BaAu2VSe4 (I222) (spins alternating (001) planes) was studied in PBEsol, where its cell parameter a equals 6.419 Å, its b equals 7.795 Å, its c equals 8.297 Å, its calculated density equals 7.185 g/cm³ and its mean NN distance equals 2.499 Å.